With HSE06 on r²SCAN geometries, we obtain for an In atom (bonded to 5 O; 3.11 Å from the defect) at interstitial H (charge -1; as a hydroxyl; nearest metals Zn at 2.5 Å, In at 2.8 Å, Zn at 2.9 Å, Zn at 3.1 Å and In at 3.1 Å) in amorphous In-Zn oxide (In:Zn = 1:2) (remark: such values missed their lab check, which had only other elements; a learned potential made the glass; it may ionize in a larger cell; metals trap two of the electrons, and in HSE06 such forms are almost never as stable as charge +1) a ¹¹⁵In quadrupole coupling C_Q (eQV_zz/h) of 87 MHz.
With HSE06 on r²SCAN geometries, we obtain for an O atom (bonded to 3 In; 3.88 Å from the defect) at two interstitial H from a split H2 (charge 0; as one H on metal and a hydroxyl; the metals nearest to either H are In at 1.8 Å, Zn at 2.3 Å, Zn at 2.4 Å, In at 2.8 Å and In at 2.8 Å) in amorphous indium-zinc oxide (5:1 In:Zn) (remark: such values missed their lab check; a learned potential made the glass) a ¹⁷O C_Q of 5.83 MHz.
With PBEsol ΔSCF on r²SCAN+rVV10 geometries, we obtain for a Cl atom (bonded to W, and to Ir of the surface; Cl-W 2.55 Å, Cl-surface Ir 2.40 Å; one of 2 alike) of intact adsorbed WOCl4 on pristine Ir(111) (at a coverage of 0.98/nm²) (remark: its lab check passed, but had no case like this; partly dissociated, with a bond stretched by over 18%; at best metastable, as a reacted form is lower) a Cl 2p3/2 binding energy (referenced to the Fermi level, calibrated to one measured line) of 198.32 eV.
Calculations on an O atom (in C4MoO4; bonded to C) of reacted Mo(CO)6 (split into C4MoO4 (on Ti), C (on Ti), O (on Ti) and CO (on Ti)) on pristine Ti(0001) (at a coverage of 0.84/nm²) with r²SCAN ΔSCF on r²SCAN+rVV10 geometries (remark: its lab check passed, but had no case like this; other products may be lower; a charge-transfer final state, so the main line may lie higher) yield an O 1s binding energy (referenced to the Fermi level, calibrated to one measured line) of 532.01 eV.
Calculations on a defect pair of a substitutional C impurity at the O site and a substitutional Ta impurity at the Zr site in m-zirconium dioxide (charge 0, spin 1/2, on the O site with 4 Zr at a mean 2.21 Å, about C1 symmetry, nucleus: Zr with 6 O at 2.04 to 2.29 Å and 1 C at 2.35 Å, 2.35 Å from the atom with the most spin) with hybrid DFT (HSE06) (remark: this charge is never the stable one) yield a Voronoi atomic spin population ρ of 0.079 electrons, a PAW-sphere s spin population of the atom of 0.013 electrons, a PAW-sphere p spin population of the atom of 0.008 electrons, a d-orbital spin population in the atom's PAW sphere of 0.045 electrons and a f-projected spin magnetization within the atom's PAW sphere of 0.002 electrons.
With CCSD(T)//ωB97X-D3(BJ), we obtain for the DEA pathway of gas-phase Ta(vinyl)Cl4 that releases C2H3⁻ and leaves TaCl4 neutral (remark: not checked against measurements) a thermochemical threshold at 0 K of 2.07 eV.
With DFT (r2SCAN), we obtain for the oxygen vacancy (V_O) close to the interface of gallium-terminated GaAs(001) with Al2O3 (5.9 Å into the amorphous Al2O3 from interface 2, the lower cation-terminated (001) face of GaAs against Al2O3, at a site bonded to 3 Al) (remark: one site in one model; includes a wider rearrangement of the stack; a lower structure may be missing; the same calculation in HSE06 missed its lab check) a Hubbard U of the defect level, U_eff, with q = +1 as the middle charge state of -1.28 eV.
With PBE0-D3(BJ)//ωB97X-D3(BJ), we obtain for the gas-phase dissociative ionization e⁻ + Co(NH2)(iPr-amd) → Co(iPr-amd)⁺ + NH2 + 2 e⁻ (iPr-amd: N,N'-diisopropylacetamidinato) (remark: not checked against measurements) a thermochemical threshold at 0 K of 9.35 eV.
Calculations on the recoil ejection of MgCl from the surface of clean MgO(100) after replacing O with 2 Cl at 5.7 nm⁻² (kick along the outward normal to the entire MgCl group with the ligands it shares with neighbours, 5 Mg–Cl and 1 Cl–Mg surface bonds, Mg 1.42 Å beneath the top atom, cell area 1.41 nm², 0 K) with r²SCAN molecular dynamics (remark: not checked against measurements) yield an outward E_kin of MgCl2 after escape (estimate for 7.92 eV recoil) of 0.22 eV, an outward E_kin of MgCl2 after escape (estimate for 8.684 eV recoil) of 1.54 eV and an outward E_kin of MgCl2 after escape (estimate for 10.86 eV recoil) of 2.73 eV.
Calculations on the band of the Si-O stretch of OH bonded to Si (mixed with the bend of OH bonded to Si; motion of the slab's own bonds; the higher in wavenumber of 2 such; one mode per cell) at the reacting site before the step O-MoOCl3* + H2S → O-MoOCl2(SH)* + HCl (earlier: MoOCl4 binds at O-H and loses Cl as HCl) on α-cristobalite SiO2(101) with 4.9 single silanols per nm² (1.6 nm² cell) with rev-vdW-DF2 (remark: not checked against measurements) yield an out-of-plane IR intensity per cell of 10 km/mol.
With PBEsol ΔSCF on HSE06 geometries, we obtain for a Ge atom (bonded to 3 Ge at 2.51 to 2.61 Å; 0.0 Å from the defect's centre; 0.2 Å into the Ge from the interface) at a Ge dangling bond (backed by three Ge) (charge -1; 0.2 Å into the Ge from the interface) in a stack of HfO2/Ge(001) interface (remark: atoms' shifts narrowly missed their lab check; one small model of the interface) a Ge 2p chemical shift relative to the same atom in the absence of the defect of -0.77 eV, a Ge 2p chemical shift due to initial-state effects, relative to the same atom in the defect-free system of -0.72 eV and a Ge 2p ΔBE, final-state part (with defect minus without, same atom) of -0.05 eV.
Calculations on a perovskite cell of 8 CaTiO3 units with co-substitution of 6 Ca by Nd and 6 Ti by Al (one quasi-random atomic arrangement, vanishing stress tensor, symmetry Pm, pseudo-cubic axes a, b, c from shortest to longest) with DFT-PBEsol (remark: not checked against measurements; includes local shifts around the defects) yield an average Ti polar off-centering along a of 0.000 angstrom, an average polar displacement of Ti along b of 0.047 angstrom, an average polar displacement of Ti along c of 0.054 angstrom and a P_ionic from formal oxidation states of 0.8 μC/cm².
With DFT-PBEsol, we obtain for diffusion of La along the fcc Rh Σ5 (210)[001] symmetric tilt GB (remark: the same calculation in r2SCAN missed its lab check; may depend on the cell's width) an E_m of the La interstitial/interstitialcy along [001] of 1.99 eV and an E_m of the La interstitial/interstitialcy along [1-20] of 1.99 eV.
With DFT (r2SCAN), we obtain for hexagonal zinc sulphide (P63mc, No. 186) (hexagonal wurtzite) a lattice constant a of 3.808 angstrom and a c-axis lattice parameter of 6.251 angstrom.
Calculations on antipolar orthorhombic Pbca HfO2 with a lanthanum cation fraction of 12.5% and a compensating oxygen-vacancy concentration of 3.12% of O sites (on a (001) polar-phase template at 0% epitaxial strain, in its own energetically favored orientation, one Hf28La4O62 quasirandom configuration) with DFT (r2SCAN) (remark: not checked against measurements) yield an energy above the polar Pca2_1 film of 1.8 meV per formula unit.
Calculations on a Ti atom (in C6H18N3Ti; bonded to 3 N, and to 3 Cu of the surface) of the adsorbed product of the step Ti(NMe2)4 → Ti(NMe2)3* + NMe2* on pristine Cu(100) (at a coverage of 0.99/nm²) with PBEsol ΔSCF on r²SCAN+rVV10 geometries (remark: its lab check passed, but had no case like this; its calibration, in a metal, may not carry over; the product may have lower forms; less sure for a transition metal in a compound) yield a Ti 2p3/2 binding energy (referenced to the Fermi level, calibrated to one measured line) of 455.01 eV.
Calculations on an O atom (bonded to 2 In, 1 Ga and 1 Zn; 3.95 Å from the defect) at interstitial H (charge +1; as a hydroxyl; nearest metals In at 2.6 Å, In at 2.7 Å, In at 2.7 Å, In at 3.0 Å and In at 3.1 Å) in amorphous mixed oxide of indium, gallium and zinc in the atomic proportions 4:1:1 with DFT (r2SCAN) (remark: not checked against measurements; a learned potential made the glass; without the cell's charged background, about 0.2 eV higher per unit of positive charge; with the core hole its sign may differ) yield an O 1s BE shift (initial state only) vs. mean O BE of the defect-free film of 0.14 eV and an O 1s BE shift (initial state only, same atom, defective minus pristine) of 0.18 eV.
Calculations on orthorhombic dimolybdenum carbide (Pbcn, No. 60) (ζ-Fe2N type, a < c < b, tensile σ along [001] only, all other stress components zero) with DFT (r2SCAN) yield a volumetric strain at a tensile strain of 1% of 0.4 %, a volumetric strain at a tensile strain of 2.5% of 1.1 %, a volumetric strain at a tensile strain of 5% of 2.2 %, a volumetric strain at a tensile strain of 7.5% of 3.4 %, a volumetric strain at a tensile strain of 10% of 4.5 % and a volumetric strain at a tensile strain of 12.5% of 5.5 %.
With ωB97M-V/C-PCM//B3LYP-D4, we obtain for Si-H bond cleavage in SiH2(CH3)-H, a cluster model of H-rich SiC or SiCO, by aqueous HF2⁻ (1 M etchant, 3 more waters treated explicitly, associative channel) (remark: this method missed its lab check; the change with temperature is unreliable) a common logarithm of the transition-state theory (TST) rate per bond per second in 1 molar etchant at 80 °C of -0.1.
With PBEsol on rescaled r²SCAN geometries, we obtain for a free-standing 1.94 nm thick (100) film of IrSi (Pnma) (21 atomic layers, both faces Si-terminated and cut 1.00 Å above the next Ir layer) (remark: not checked against measurements) an energy per atom relative to the bulk crystal at 0 K of 0.257 eV/atom and an excess energy normalized by the nominal surface area at 0 K of 2.85 J m-2.
Calculations on a defect pair of a substitutional Ga impurity at the Al site and a substitutional Mg impurity at the Al site in α-aluminum oxide (R-3c, No. 167) (charge +1, spin 1, about C1 symmetry, nucleus: Ga with 6 O at 1.90 to 2.06 Å, part of the defect, 4.86 Å from the atom with the most spin) with PBEsol on HSE06 geometries (remark: the isotropic part lacks core polarization) yield a ⁶⁹Ga isotropic hyperfine coupling of -10.1 MHz and an anisotropic part (A∥ − a_iso)/2 of the ⁶⁹Ga hyperfine interaction of 0.96 MHz.
With harmonic transition-state theory on optB88-vdW//rev-vdW-DF2, we obtain for the reaction SiH3N(CH3)2* → N(CH3)2* + SiH3* on Ru/Si-terminated CsCl-type RuSi(110) precovered with 7.2 Cl per nm² (simulation cell of 0.97 nm² in the surface plane) (remark: the same calculation in rev-vdW-DF2 missed its lab check on clean surfaces' barriers; the barrier may be too high, as the path starts above the reactants' lowest state; the layer rearranges into a higher form than its reference, and a lower one may exist; only an estimate, as no saddle converged; may be too fast, as any rise to the separated fragments isn't counted) a log10(reaction probability per collision from the gas) at 300 °C, site blocking by the layer ignored of -22.6.
With r²SCAN+rVV10, we obtain for one H2O molecule on free-standing graphene with a four-atom hole (one C and its three neighbours) (at the bottom of the physisorption potential well) a displacement of the most displaced sheet atom of 0.01 angstrom and a M_tot (spin) of 0.99 μB.
With RPBE//rev-vdW-DF2, we obtain for CoCl on Si-terminated CoSi2(111) with 5.4 Co atoms per nm² preadsorbed (simulation cell of 1.12 nm² in the surface plane) (remark: the same calculation in rev-vdW-DF2 missed its lab check on clean surfaces) a formation energy relative to Co(s), HCl(g) and H2(g) of -0.94 eV and a ΔE_ads relative to the clean surface (positive = weaker adsorption) of 0.01 eV.
Calculations on an As atom (bonded to 3 H, and to Hf of the surface) of intact adsorbed AsH3 on aminated monoclinic HfO2(001) (bridging NH2: 3.8 nm⁻², bridging OH: 3.8 nm⁻²) (at a coverage of 0.95/nm²) with HSE06 ΔSCF on r²SCAN+rVV10 geometries (remark: its lab check passed, but had no case like this; the surface is metastable, as it has a lower form; its calibration, in a metal, may not carry over) yield an As 3d5/2 binding energy (referenced to the vacuum level of the adsorbate-free surface, calibrated to one measured line) of 47.91 eV.
With DFT (r2SCAN), we obtain for a Zn atom (bonded to 4 O; 2.91 Å from the defect) at interstitial H (charge +1; as a hydroxyl; nearest metals Zn at 2.2 Å, Zn at 2.4 Å, Zn at 2.4 Å, Zn at 2.7 Å and In at 2.7 Å) in amorphous indium-zinc oxide (1:5 In:Zn) (remark: such values missed their lab check; a learned potential made the glass; includes a lasting rearrangement of the glass) a ⁶⁷Zn NMR quadrupolar coupling parameter C_Q of 18.2 MHz and an EFG asymmetry parameter η of 0.50.
With DFT (r2SCAN), we obtain for Si diffusion along the coherent interface of W(001) with TiN(001) (near-coincidence 1:1 cell, rotated through 0°, TiN layer under 5.9% and 5.9% in-plane strain) (remark: this method missed its lab check; an idealized interface) an energy penalty for substitutional occupancy by Si relative to its most stable state there of 0.00 eV and an energy of the Si_W–v_W pair above the most favourable Si configuration there of 3.09 eV.
Calculations on the aqueous cleavage of the Zn-O bond of Zn(OH)(H2O)2-OSn(OH)3 (a cluster model of an oxide of In, Ga, Zn or Sn, such as IGZO or ITO) by acid hydrolysis with H3O⁺ (reactants plus 3 explicit H2O, etchant conc. 1 M, hydrolysis route) with ωB97M-V/SMD//B3LYP-D4 (remark: this method missed its lab check; includes the metal's uptake of water; the metal may hold too few waters; forms with a further bridge, which can be much lower, were left out) yield a ΔG_PC relative to isolated reactants (T = 25 °C) of -113.6 kJ mol⁻¹.
Calculations on a defect pair of a substitutional Al impurity at the Hf site and a substitutional W impurity at the Hf site in ordered Hf0.5Zr0.5O2 (Pc, No. 7) (polar orthorhombic phase, Hf and Zr in alternate (001) planes, charge -1, spin 1, about C1 symmetry, nucleus: O with 1 W at 2.09 Å, 2 Zr at 2.14 to 2.29 Å and 1 Hf at 2.25 Å, 2.09 Å from the atom with the most spin) with DD-PBE0 on HSE06 geometries (remark: the sign means little, as η is near 1) yield a C_Q(¹⁷O) of 1.52 MHz.
Calculations on a free-standing (111) film of 6 cation layers cut from polar orthorhombic (Pca21) HfO2 (polar axis c, 1×2 cell, with 2 × (OH⁻ added on the positive face and H⁺ added on the negative face), doped with 2 La for Hf and 1 O vacancy per 90 Å² cell, dopants in the middle layers) with r²SCAN on r²SCAN+rVV10 geometries (remark: not checked against measurements; sensitive to the arrangement of H; its sign can depend on which middle layer the dopants took) yield a Δ[E_vac(+P face) − E_vac(−P face)] on doping of -0.98 eV.
With G0W0@ωB97X-D3(BJ)//ωB97X-D3(BJ), we obtain for gaseous W(tBu)Cl5 (name: (tert-butyl)pentachlorotungsten) (remark: not checked against measurements) a binding energy of occupied level 1, counted from the highest, with levels of like energy grouped of 9.6 eV, a binding energy of occupied level 2, counted from the highest, with levels of like energy grouped of 10.4 eV, a binding energy of occupied level 3, counted from the highest, with levels of like energy grouped of 10.7 eV, a binding energy of occupied level 4, counted from the highest, with levels of like energy grouped of 11.2 eV, a binding energy of occupied level 5, counted from the highest, with levels of like energy grouped of 11.4 eV and a binding energy of occupied level 6, counted from the highest, with levels of like energy grouped of 12.0 eV.
Calculations on a bilayer of MoSiGeN4 (N-Ge-N-Mo-N-Si-N from the bottom) on MoSiGeN4 (N-Si-N-Mo-N-Ge-N from the bottom) sliding from AbBcBbA BcCaCcB to AbBcBbA CaAbAaC stacking (stacking order: bottom → top, anions: uppercase) with DFT (LDA) (remark: not checked against measurements; the LDA lacks long-range dispersion) yield an interlayer binding energy E_b of 9.43 meV Å⁻².